First-principles data

## CH3CH(CH3)OH* → CH3CH(CH3)O* + H* on Ru(0001) already carrying 2.9 × 10¹⁴ CH2CHCH2/cm², simulation cell of 1.02 nm² in the surface plane
RPBE//rev-vdW-DF2 results
remark: any barrier to entering the layer is left out
apparent activation barrier, referenced to the gas-phase reactant: 1.18 eV